{"compound": "TiN(100) (bare) versus OH-terminated a-SiO2 at 4.1 per nm²", "system": "initial uptake of (1-ethyl-1,4-cyclohexadiene)(ethylbenzene)ruthenium after the inhibitor 3-hexyne (100 Pa; a full layer wherever it stays), precursor gas at 10 Pa", "method": "transition-state theory on r2SCAN+rVV10 (no better than guessing on published processes)", "remark": "this method missed its lab check on sticking probabilities; first steps on ideal surfaces, not a film's selectivity; one patch of a glass that a learned potential made; the limits are for a further step that takes 1 s or no time; the reference surface relaxed to a lower form; the slab has a lower form; this approach missed its lab check on selectivity; uptake on SiO2 is rough; uptake on TiN(100) may be too low", "log₁₀ of uptake rate on TiN(100) over SiO2 (lower limit, 150 °C)": -43.9, "log₁₀ of uptake rate on TiN(100) over SiO2 (lower limit, 250 °C)": -36.2, "log₁₀ of uptake rate on TiN(100) over SiO2 (lower limit, 350 °C)": -30.5, "upper limit of log10 of the uptake rate on TiN(100) over that on SiO2 at 150 °C": -39.5, "upper limit of log10 of the uptake rate on TiN(100) over that on SiO2 at 250 °C": -29.0, "upper limit of log10 of the uptake rate on TiN(100) over that on SiO2 at 350 °C": -22.9}